* hexagonal La2O3 [P-3m1], vacancy–vacancy complex (VO–VO), charge -2, spin 1, on the O site with 6 La at a mean 2.73 Å and the O site with 4 La at a mean 2.39 Å, about Cs symmetry, nucleus: La with 6 O at 2.38 to 2.85 Å, 3.69 Å from the atom with the most spin: r2SCAN on HSE06 geometries (remark: hardly checked against measurements for such a metal; the orbital term is left out, and may be large; the isotropic part lacks core polarization) isotropic ¹³⁹La hyperfine coupling a -30.0 MHz, axial ¹³⁹La hyperfine coupling b (A∥ = a + 2b) 3.90 MHz